According to DFT (LDA), Be and Si co-doped wurtzite AlN (4.17% and 4.17% of cation sites, respectively) (fully relaxed Al$_{44}$Be$_{2}$Si$_{2}$N$_{48}$ supercell, one special quasi-random structure) has an ε$_{⊥}$(0) relative to c at fixed strain of 8.23 and a static relative permittivity ε$_{r}$ along c at constant strain of 9.72.
At the r2SCAN+rVV10//rev-vdW-DF2 level, the reaction CHCHCHCHCHCH* + O* → CHCHCHCHCHC* + OH* on the Rh(111) surface (remark: the same calculation in rev-vdW-DF2 missed its lab check; the slab's lower magnetic state isn't used) shows an E$_{a}$ relative to separately adsorbed reactants of 1.45 eV.